crystal & functional & remark & maximum O–C bond distance in the adsorbate [Å] & longest intra-adsorbate C-C bond length [Å] \\
\hline
BH2OC(CH3)(CHC(CH3)(O)) adsorbed on the Rh (111) facet & rev-vdW-DF2 & some starts fell apart, so it may be short-lived & 1.45 & 1.51 \\